DFT results

rhombohedral KRuBi2O6 (R3)
functional: GAM
remark: doubtful: so small a gap may close between the k-points
median optical transition energy E_med: 3.094 eV

orthorhombic Cd3GeS3Te (Amm2), using the Cd3SnS3Te cell parameters
functional: r²SCAN
median optical transition energy E_med: 3.463 eV

monoclinic Ca5B3O9F (Cm)
functional: PBEsol
median optical transition energy E_med: 10.14 eV

wolframite InNbO4, +1.5% uniaxial deformation along [010]
functional: PBEsol
median optical transition energy E_med: 6.543 eV
energy difference ΔE with respect to the unstrained lattice: 1.149 meV per atom
uniaxial normal stress (compression negative): 2.210 GPa

ZnGeP2 (Pmn21)
functional: sX-LDA
median optical transition energy E_med: 4.120 eV

MgAl2SnO6 (P-3m1), at 4.5 GPa
functional: SCAN+rVV10
median optical transition energy E_med: 10.58 eV

HfZrSi2O8 (P-42m), on the lattice of HfZrTi2O8
functional: PBEsol
median optical transition energy E_med: 7.835 eV

tetragonal LiAsO2 (P4/nmm)
functional: r²SCAN+D3(BJ)
median optical transition energy E_med: 3.967 eV